[SevenNet-0 (machine-learned potential)] Sr2ScTaO6 (space group P4/mmm): lowest optical phonon at the zone centre (negative if imaginary) = -69.42 cm⁻¹
[DFT-r2SCAN] USn (space group R-3m), +1.6% uniaxial strain along [0001] (remark: doubtful): lowest optical phonon at the zone centre (negative if imaginary) = 51.57 cm⁻¹
[MACE-MPA-0 (machine-learned potential)] MgC4O4 (space group I41/amd): lowest optical phonon at the zone centre (negative if imaginary) = -94.35 cm⁻¹
[DFT (LDA)] rhombohedral Ag6 Pd1 (space group No. 148): lowest optical phonon at the zone centre (negative if imaginary) = 103.6 cm⁻¹
[DFT-PBEsol] orthorhombic Al2 Ga3 In1 N6 (space group No. 21), -3% biaxial strain parallel to (001): lowest optical phonon at the zone centre (negative if imaginary) = 147.4 cm⁻¹, mean electronic relative permittivity = 5.711, long-wavelength refractive index (mean over directions) = 2.390
[PET-MAD-S 1.6+D3(BJ) (machine-learned potential)] triclinic C14H30Cl2N4O8 (space group No. 1) (remark: doubtful: the cell isn't fully relaxed): lowest optical phonon at the zone centre (negative if imaginary) = 29.93 cm⁻¹
[r²SCAN+D3(BJ)] C2H3AuClN (space group P21/m): lowest optical phonon at the zone centre (negative if imaginary) = 25.15 cm⁻¹
[DFT-r2SCAN] monoclinic Hg2 K1 Pb2 Rb3 (space group No. 6): lowest optical phonon at the zone centre (negative if imaginary) = 25.75 cm⁻¹
[DFT-PBEsol] monoclinic lead thiosilicate (space group No. 11): lowest optical phonon at the zone centre (negative if imaginary) = -61.34 cm⁻¹, mean electronic relative permittivity = 9.142, long-wavelength refractive index (mean over directions) = 3.024
[PET-MAD-S 1.6 (machine-learned potential)] trigonal Au1 Cu1 In2 Sb4 (space group No. 156): lowest optical phonon at the zone centre (negative if imaginary) = 30.87 cm⁻¹
[MACE-MPA-0 (machine-learned potential)] YMn2Ga2 (space group I4/mmm) (remark: not the ground state): lowest optical phonon at the zone centre (negative if imaginary) = 87.26 cm⁻¹
[PET-OMat-S (machine-learned potential)] tetragonal Co3 Ga4 Mn1 (space group No. 123): lowest optical phonon at the zone centre (negative if imaginary) = 79.52 cm⁻¹